{"formula": "A15 SnV3", "case": "under biaxial strain of -1.5% in the (111) plane, other dimensions fixed", "xc": "r²SCAN", "mean NN distance [Å]": 2.515, "shortest bond length from V to its first coordination sphere [Å]": 2.443, "longest center-to-vertex distance in the V coordination polyhedron [Å]": 3.028}
{"formula": "HfBaAs2O8", "sg": "P-3m1", "xc": "AM05", "calculated minimum direct band gap [eV]": 3.927}
{"formula": "Sn2Rh", "sg": "I4/mcm", "case": "biaxially strained by +2% in the (110) plane", "xc": "MACE-MPA-0 (machine-learned potential)", "total energy per atom referenced to zero strain [meV per atom]": 9.729, "avg. in-plane stress (+ = tension) [GPa]": 3.683}
{"formula": "V2ZnO6", "sg": "Amm2", "xc": "HSE06", "lattice constant a [Å]": 5.144, "lattice constant b [Å]": 5.424, "c-axis length [Å]": 9.700, "theoretical density [g/cc]": 3.230, "mean NN distance [Å]": 1.742, "experiment": "V2ZnO6 (C2): density = 4350 kg/m³"}
{"formula": "Zn3CdGa2N2O4", "sg": "P1", "case": "+1.5% uniaxial strain along [100]", "xc": "r²SCAN", "longest center-to-vertex distance in the N coordination polyhedron [Å]": 2.180, "average strain perpendicular to the loading direction [%]": -0.420}
{"formula": "Pd5Co", "sg": "Amm2", "xc": "HSE06", "remark": "doubtful: it includes the strain energy of another functional's geometry", "ΔH_f [eV per atom]": -0.19}
{"formula": "C4H10N2S4", "sg": "P21/c", "xc": "r²SCAN", "remark": "doubtful: it includes the strain energy of another functional's geometry", "ΔH_f [eV per atom]": -0.14}
{"formula": "Al4Cu6Rh3Ag3", "sg": "Cm", "xc": "MACE-MPA-0 (machine-learned potential)", "bulk modulus B_0 [GPa]": 127}